Calculations on Pb replacing Bi in BiPtSe in P2_13 (sublattice concentration 1/8) with DFT-r2SCAN yield a substitution energy of -0.22 eV.